DFT results

Crystal	System	Theory	Remark	¹¹⁵In NMR quadrupolar coupling parameter C_Q [MHz]
a-InGaZnO4 obtained at a quenching rate of 270 K ps⁻¹	In atom (bonded to 6 O at 2.06 to 2.49 Å), undefected host, quenched structure no. 5	LAK on r2SCAN geometries	such values missed their lab check, which had only other elements; a learned potential made the glass	-226